barium manganese oxide Ba<sub>3</sub>MnO<sub>5</sub> (space group I4/mcm); r2SCAN+U (remark: has imaginary modes); wavenumber of the most imaginary phonon mode -104 cm⁻¹; highest lattice vibrational frequency 785 cm⁻¹; highest LO phonon frequency at Γ 772 cm⁻¹